DFT results

At the MACE-MPA-0 (machine-learned potential) level, Y3C2I (P-3m1, trigonal) shows a Hill-averaged shear modulus G_H of 41.98 GPa, a polycrystalline Young's modulus (Hill) of 106.9 GPa, an elastic stiffness constant C11 of 172.3 GPa, an elastic stiffness constant C12 of 61.22 GPa, an elastic stiffness constant C13 of 34.10 GPa and an elastic stiffness constant C33 of 120.7 GPa.

According to PBEsol+D3(BJ)+SOC, a sheet of BiSbSeTe2 (R3m) (1 layer) has an EA of 4.7 eV.

At the GGA-PBE level, the (110) surface of TiVSi4 (F222) (4.1 Å film) shows a surface energy of 2.1 J/m2.

According to GGA-PBEsol, a (10-10) thin film of RhBi (approx. thickness 7 Å, Sn instead of the outermost Bi) has a work function of 4.3 eV.